{"compound": "GaIn3Cu4O8", "space_group": "P2/m, no. 10", "system": "neutral oxygen monovacancy (site 2 of 4), 32 atoms per supercell", "method": "DD-r²SCANH", "calculated largest energy gap near the Fermi level [eV]": 2.565, "calculated occupied-unoccupied gap [eV]": 2.565}
{"compound": "ZnHf4C2Sb", "space_group": "P-6m2, no. 187", "system": "neutral hafnium monovacancy (site 1 of 2), 32 atoms per supercell", "method": "DFT-PBEsol", "D(E) averaged from about 0.4 eV below to about 0.4 eV above EF [states/eV per atom]": 0.478}